Simulation summary

With DFT (PBE), we obtain for Al3In5Ga2As10 (space group Pm, #6) (remark: doubtful: it includes the strain energy of another functional's geometry) an enthalpy of mixing ΔH_mix from the R3m end members In4GaAs5 and Al4GaAs5 of 9.400 meV per atom.